We ran PET-MAD-S 1.6 (machine-learned potential) on the InPdPtLa (11-20) surface in P-6m2 (4.6 Å thick film) and found that its specific surface energy is 1.1 J/m².
When Lu_Y in Ag6YMg in C2/m (1 out of 4) is calculated with r2SCAN meta-GGA, the energy of substitution is 0.0 eV.